Calculations on Ag1 Al4 Mg1 (space group C2/m, #12) with HISS+SOC yield a theoretical band-gap energy of 0.0 eV. With PET-OMAD-S (machine-learned potential), we obtain for Al1 Ga1 S2 Te1 (space group Cc, #9) a V/N of 25 Å3/atom. Calculations on Co1 Ir3 Sc6 Sn2 (space group I4mm, #107) with SevenNet-0 (machine-learned potential) yield a Hill shear modulus of 26.23 GPa, an E_Hill of 72.73 GPa, a Γ-point frequency of the computational cell's topmost phonon branch of 213.4 cm^-1, a ΔE_mix vs. P4/mmm Sc₃Ir₂Sn and P4/mmm Sc₃Co₂Sn of -1.954 meV per atom, an isotropic Poisson ratio (VRH) of 0.387 and a longitudinal sound velocity v_l (polycrystalline) of 4.106 km s⁻¹. With PBEsol, we obtain for Ba1 Co1 O6 Si1 (space group P312, #149) (remark: not the ground state) a C44 of 39.54 GPa, a largest local spin magnetic moment μ_spin of 1.459 μ_B, an isotropic Poisson ratio (VRH) of 0.326, a longitudinal sound velocity v_l (polycrystalline) of 6.067 km s⁻¹, a polycrystalline transverse sound velocity of 3.082 km s⁻¹ and an elastic Debye temperature θ_D of 440.4 K. With HSE06, we obtain for Mg1 Sn8 (space group I4/mmm, #139) (remark: without LO-TO splitting) a maximum zone-center phonon frequency (no LO-TO splitting) of 162 cm^-1. With HSE06, we obtain for Ni1 O6 Ta2 (space group C2/m, #12) an effective mass of electrons of 2.21 m₀. With MACE-MPA-0+D3(BJ) (machine-learned potential), we obtain for Na2 P1 Rb1 (space group Fm3̄m, #225) a longitudinal sound velocity v_l (polycrystalline) of 4.355 km s⁻¹, a polycrystalline transverse sound velocity of 2.421 km s⁻¹ and an elastic Debye temperature θ_D of 280.6 K. Calculations on C2 Ga1 O6 Rb1 (space group R3̄, #148) with PBEsol yield a C33 of 65.92 GPa, a C44 of 18.18 GPa, an isotropic Poisson ratio (VRH) of 0.289, a longitudinal sound velocity v_l (polycrystalline) of 5.284 km s⁻¹, a polycrystalline transverse sound velocity of 2.878 km s⁻¹ and an elastic Debye temperature θ_D of 410.2 K. With r²SCAN, we obtain for Ca1 Se2 (space group C2/c, #15) a V/N of 26 Å3/atom. With r²SCAN, we obtain for Al2 S3 Se1 Zn1 (space group Cm, #8) a lowest zone-center optical phonon frequency (negative if imaginary) of 114.8 cm^-1, a relative permittivity ε_r (electronic contribution, averaged over directions) of 4.966 and a directionally averaged long-wavelength refractive index of 2.228. Calculations on As1 Mg2 N3 (space group Cmc2₁, #36) with PBEsol yield a relative permittivity ε_r (electronic contribution, averaged over directions) of 4.812 and a directionally averaged long-wavelength refractive index of 2.194. With r²SCAN, we obtain for Co4 Ge3 La2 Si1 (space group Amm2, #38) a heat of formation of -0.6 eV per atom. With PBEsol+SOC, we obtain for As2 Co1 O6 (space group P3̄1m, #162) (remark: not the ground state) a net magnetic moment μ of 0.3 Bohr magnetons per atom. With PBEsol+SOC, we obtain for Au9CdIn2 (space group P-3m1) an electronic density of states near the Fermi level (within about 0.4 eV) of 0.330 states/eV per atom. Calculations on Cl1 F5 Si2 (space group I4mm, #107) with r²SCAN yield a lowest zone-center optical phonon frequency (negative if imaginary) of -65.38 cm^-1, a relative permittivity ε_r (electronic contribution, averaged over directions) of 2.047, a directionally averaged long-wavelength refractive index of 1.431 and a birefringence Δn (n_e − n_o) of -0.007. With r2SCAN+D3(BJ), we obtain for SeS2 (space group C2) a distance from Se to its farthest first-shell neighbor of 2.234 angstrom. Calculations on S1 Se5 Sn1 Zr2 (space group P3m1, #156) with r2SCAN+D3(BJ) yield a theoretical band-gap energy of 0.7 eV. With r2SCAN+D3(BJ)+SOC, we obtain for S6 Sn3 Te2 Ti1 (space group P3m1, #156) an electronic density of states near the Fermi level (within about 0.4 eV) of 0.252 states/eV per atom. Calculations on S4 Sn1 Zn3 (space group P4/mmm, #123) with r²SCAN yield a heat of formation of -0.5 eV per atom. With PET-OMat-S (machine-learned potential), we obtain for Al9 Nb2 Ti1 (space group Fmmm, #69) (remark: without LO-TO splitting) a maximum zone-center phonon frequency (no LO-TO splitting) of 374 cm^-1. With r2SCAN+D3(BJ), we obtain for CsRb2NaF4 (space group Imm2) (remark: doubtful) a hole conductivity effective mass (directional harmonic mean) of 4.187 m₀. Calculations on Ga1 O2 Se1 Y1 (space group P4mm, #99) with r²SCAN yield a unit-cell edge length a of 3.764 angstrom, a c of 5.771 angstrom, a density ρ of 5.476 g cm⁻³, an average nearest-neighbor distance of 2.124 angstrom and a mean Y–neighbor distance (4 nearest neighbors) of 2.265 angstrom. With MACE-MPA-0 (machine-learned potential), we obtain for Ag1 O2 Pd1 (space group Pmmm, #47) a V/N of 14 Å3/atom. With r²SCAN, we obtain for MgZnTe2 (space group Pmc21) (+2.4% biaxial strain in the (100) plane, other dimensions held) a theoretical minimum direct band gap of 1.954 eV. Calculations on Sc2IrNi3 (space group R-3m) with AM05 yield an electronic density of states near the Fermi level (within about 0.2 eV) of 0.946 states/eV per atom. Calculations on Cd1 S2 Se1 Zn2 (space group Cmc2₁, #36) with r²SCAN yield a Γ-point frequency of the computational cell's topmost phonon branch of 322.6 cm^-1. Calculations on Fe1 Ta2 V2 W1 (space group P4mm, #99) with r2SCAN+rVV10 (remark: doubtful) yield a V/N of 15 Å3/atom. Calculations on In1 O4 P1 (space group I4̄, #82) with LDA yield a theoretical band-gap energy of 3.4 eV. When In1 O4 P1 (orthorhombic, Cmcm) is measured, the band gap is 4.5 eV. With HSE06, we obtain for Co3 N1 (space group P6₃22, #182) (remark: doubtful) a V/N of 11 Å3/atom. Calculations on Ag3 K1 Se4 Sn1 (space group P4̄3m, #215) with r²SCAN yield an effective mass of electrons of 0.26 m₀. With BEEF-vdW, we obtain for Ca2 Co1 O3 (space group Immm, #71) an electronic density of states near the Fermi level (within about 0.2 eV) of 0.473 states/eV per atom, a spin polarisation of the electronic states near the Fermi level of -65.58 % and a largest local spin magnetic moment μ_spin of 1.211 μ_B. Calculations on Al1 O2 Pd1 (space group P6₃/mmc, #194) with LDA yield an electronic density of states near the Fermi level (within about 0.2 eV) of 0.133 states/eV per atom.